Computed values

Zr₁₅N₁₆ (P1̄)
functional: r²SCAN
total magnetic moment per atom: 0.00 μ_B/atom

Ti3Re2In (P4/mmm)
functional: r²SCAN
total magnetic moment per atom: 0.00 μ_B/atom

YScO₂ (R3̄m)
functional: GGA-PBEsol
total magnetic moment per atom: 0.00 μ_B/atom

Ti6GaSb (Amm2)
functional: r²SCAN
total magnetic moment per atom: 0.00 μ_B/atom